Simulation summary

compound	system	functional	remark	step-edge energy per unit length normalised by that of the close-packed B-type edge (triangular microfacet)
Ni1 Si2	close-packed ledge of type A, with a fourfold microfacet, on (111)-oriented surfaces, fluorite structure, unreconstructed, single-layer step	r2SCAN+rVV10 on rescaled PBEsol geometries	this method missed its lab check; not converged with the slab's thickness or the k-mesh	1.97